Compound; Case; Theory; Remark; Result
4H-SiC; C_Si–Mg_Si pair, 4H polytype, charge 0, C1 but nearly Cs symmetry, local vibrational mode: the 3rd highest of 4, mostly of atoms other than the defect's C, in a phonon gap; RPBE at r²SCAN's lattice; "its lab check passed, but had no case like this; the ground state's spin is unsure"; ν_harm 679 1/cm
gas-phase dissociative electron attachment e⁻ + SnMe2(CF3) → SnMe(CF3)⁻ + CH3; -; B2GP-PLYP-D3(BJ)//ωB97X-D3(BJ); not checked against measurements; 0 K thermochemical threshold energy 0.06 eV
gas-phase dissociative ionization e⁻ + tBuNH2 → NHtBu + H⁺ + 2 e⁻; parent molecule: tert-butylamine; ωB97M-V//ωB97X-D3(BJ); -; 0 K thermochemical threshold energy 17.71 eV
HfO2 (polar orthorhombic, No. 29) doped with La and Nb on 6.25% and 6.25% of the cation sites respectively; σ = 0, Hf28La2Nb2O64 SQS (one configuration), monodomain, direction 1 = longest axis, direction 3 = +P defined from the fluorite structure; PBEsol; not checked against measurements; "piezoelectric stress constant e33 -1.53 C m⁻²; piezoelectric stress constant e31 -1.85 C m⁻²; piezoelectric stress constant e32 -1.46 C m⁻²; piezoelectric stress constant e15 -0.26 C m⁻²; piezoelectric stress constant e24 0.73 C m⁻²"
product complex of the gas-phase ligand exchange SiH2Cl2 + Al(N(CH3)2)3 → SiH2ClN(CH3)2 + Al(N(CH3)2)2Cl; spin-zero state; PBE0-D3(BJ)//ωB97X-D3(BJ); not checked against measurements; H − H(separated reactants) at 298 K -188.3 kJ mol⁻¹
Ta at a (11-21)[1-100] STGB in hcp Ru; substituted for Ru, areal solute concentration 1.19 atoms/nm²; LAK + Landauer transport; "the same calculation in r2SCAN missed its lab check on pure metals' clean boundaries; may not be converged"; "segregation-induced change in GB specific resistance 0.064 fΩ m²; area-specific resistance 0.462 fΩ m²; mean electron reflectivity 42.0 %; area-normalised Landauer conductance, G/A 0.9099 ×10¹⁵ S/m²"
gas-phase reaction CH3NCCH2 → CH2CN + CH3; -; a collision-limit estimate on ωB97M-V//PBE0-D3(BJ) with Lindemann falloff; not checked against measurements; log10 of an upper bound on the rate constant in s⁻¹ at 300 °C, in 100 Pa of N2 -4.4
non-crystalline In-Ga oxide of metal composition In:Ga = 3:1; "In atom (bonded to 6 O; 3.10 Å from the defect) at an O vacancy holding one H (charge +1; as H on metal; the missing O was bonded to 1 In and 2 Ga; nearest metals Ga at 1.8 Å, Ga at 2.2 Å, In at 2.3 Å, In at 3.2 Å and Ga at 3.2 Å)"; LAK on r²SCAN geometries; "such values missed their lab check, which had only other elements; a learned potential made the glass"; nuclear quadrupole interaction constant C_Q(¹¹⁵In) -289 MHz
bare RuAl(110); "surface Al atom (bonded to 6 Ru and 3 Al, and to Ti of the adsorbate; level with the adsorbate-free surface's top heavy atom) beside intact adsorbed Ti(NMe2)4, coverage 1.00 per nm²"; PBEsol ΔSCF on r²SCAN+rVV10 geometries; "its lab check passed, but had no case like this; its calibration, in a metal, may not carry over"; binding energy Eb of the aluminum 2p3/2 level with respect to the Fermi energy after calibration to one experimental line 72.01 eV
the gas-phase reaction GeH3(NEtMe) → GeH3 + NEtMe; -; CCSD(T)//PBE0-D3(BJ); not checked against measurements; reaction enthalpy for bond cleavage at 298 K 299.7 kJ mol⁻¹
gas-phase dissociative electron attachment e⁻ + W(CO)4(CNMe) → W(CO)4⁻ + CNMe; CNMe: methyl isocyanide; ωB97M-V//ωB97X-D3(BJ); not checked against measurements; 0 K thermochemical threshold energy 0.20 eV
bare C54-TiSi2(001); "surface Ti atom (bonded to 2 H and 8 Si, and to C of the adsorbate; level with the adsorbate-free surface's top heavy atom) beside reacted Sn(NMe2)4 (split into C2H6NSn (on Si and Ti), 2 × C2H6N (on Ti) and C2H6N (on Si)), coverage 0.64 per nm²"; PBEsol ΔSCF on r²SCAN+rVV10 geometries; "its lab check passed, but had no case like this; the thin slab distorts; the surface is metastable, as it has a lower form; other products may be lower"; Ti 2p3/2 core-level shift with respect to the substrate line 0.47 eV